DFT results

Compound, Symmetry, Case, Functional, Result
PNF₂ (010) surface, Cmc2₁, "terminated by 2 F, with P beneath", r2SCAN+rVV10, outward relaxation of surface F atoms relative to the slab center -0.02 Å
Pt₂Ca₂Ge (11-1) surface, C2/c, "CaGe-terminated, with Pt beneath", r2SCAN meta-GGA, outward relaxation of surface Ca atoms relative to the slab center -0.06 Å; outward relaxation of surface Ge atoms relative to the slab center -0.08 Å
scheelite-type rubidium perrhenate (112) surface, -, "O-terminated, with O and O beneath", r2SCAN meta-GGA, outward relaxation of surface O atoms relative to the slab center -0.04 Å
YAgW2O8, C2/m, "(010) surface, ending in Y over 2 O and W", r2SCAN meta-GGA, outward relaxation of surface Y atoms relative to the slab center -0.60 Å
Bi₂AuNi (10-10) surface, P-3m1, "Bi-terminated, with NiAu beneath", r2SCAN meta-GGA, outward relaxation of surface Bi atoms relative to the slab center -0.14 Å
CrN, P-6m2, "(0001) surface, ending in half a plane of N over Cr", r2SCAN meta-GGA, outward relaxation of surface N atoms relative to the slab center -0.24 Å
Mo₃Tb₂Si₄ (100) surface, P2₁/c, "Si-terminated, with Tb beneath", r2SCAN meta-GGA, outward relaxation of surface Si atoms relative to the slab center -0.03 Å
BiSnLa₆ (101) surface, P4/mmm, "terminated by half a plane of LaBi, with 2 La beneath", r2SCAN meta-GGA, outward relaxation of surface Bi atoms relative to the slab center -0.30 Å; outward relaxation of surface La atoms relative to the slab center -0.52 Å
ZnFeSnO4, Imma, "(011) surface, ending in half a plane of Sn over Zn", r2SCAN meta-GGA, outward relaxation of surface Sn atoms relative to the slab center 0.18 Å
V3Al2C, P4132, "(100) surface, ending in half a plane of VC over Al", r2SCAN meta-GGA, outward relaxation of surface V atoms relative to the slab center -0.28 Å; outward relaxation of surface C atoms relative to the slab center -0.74 Å
Rh2O3(II)-type indium(III) oxide (100) surface, -, "O-terminated, with In beneath", r2SCAN meta-GGA, outward relaxation of surface O atoms relative to the slab center -0.06 Å
Sc₂S (110) surface, P4/nmm, "Sc₂S-terminated, with Sc₂S beneath", r2SCAN meta-GGA, outward relaxation of surface S atoms relative to the slab center 0.19 Å
PtSm₂BaO₅ (100) surface, P4/mbm, "Sm-terminated, with 2 O beneath", r2SCAN meta-GGA, outward relaxation of surface Sm atoms relative to the slab center -0.24 Å
NbRh, P4/mmm, "(100) surface, ending in half a plane of Rh over Nb", r2SCAN meta-GGA, outward relaxation of surface Rh atoms relative to the slab center -0.21 Å
PdPb₂Br₆ (100) surface, P2₁/c, "Br-terminated, with Pb beneath", r2SCAN+rVV10, outward relaxation of surface Br atoms relative to the slab center 0.42 Å
PdBaSi₂ (001) surface, Pmmn, "Ba-terminated, with 2 Si beneath", r2SCAN meta-GGA, outward relaxation of surface Ba atoms relative to the slab center -0.16 Å
Cr₂SrK₂O₈ (0001) surface, R-3m, "K-terminated, with 3 O beneath", r2SCAN meta-GGA, outward relaxation of surface K atoms relative to the slab center -0.12 Å
C16H15CdClN2O2S, P-1, "(10-1) surface, ending in H over H (out of CH2), S, C, half a plane of C, H, CH (out of CH2), CH and C", r2SCAN+rVV10, outward relaxation of surface H atoms relative to the slab center 0.21 Å
ordered Mg₀.₅Hg₀.₅O (11-20) surface, R-3m, "MgHgO₂-terminated, with MgHgO₂ beneath", r2SCAN meta-GGA, outward relaxation of surface Mg atoms relative to the slab center -0.29 Å; outward relaxation of surface Hg atoms relative to the slab center 0.12 Å; outward relaxation of surface O atoms relative to the slab center 0.01 Å
2H-SnS2, P-3m1, "(0001) surface, ending in S over Sn", r2SCAN+rVV10, outward relaxation of surface S atoms relative to the slab center 0.00 Å
ordered Ta₀.₂Nb₀.₈C (011) surface, Immm, "terminated by half a plane of C, with Nb, C, Nb, C and Ta beneath", r2SCAN meta-GGA, outward relaxation of surface C atoms relative to the slab center -0.08 Å
Hg₃Li (0001) surface, P6₃/mmc, "Hg3Li-terminated, with Hg3Li beneath", r2SCAN meta-GGA, outward relaxation of surface Li atoms relative to the slab center -0.08 Å; outward relaxation of surface Hg atoms relative to the slab center 0.15 Å
CrRh2Se4, C2/m, "(100) surface, ending in half a plane of Cr over 2 Se", r2SCAN meta-GGA, outward relaxation of surface Cr atoms relative to the slab center -0.23 Å
Pt₂Co (103) surface, I4/mmm, "Pt2Co-terminated, with Pt2Co beneath", r2SCAN meta-GGA, outward relaxation of surface Pt atoms relative to the slab center 0.00 Å; outward relaxation of surface Co atoms relative to the slab center -0.05 Å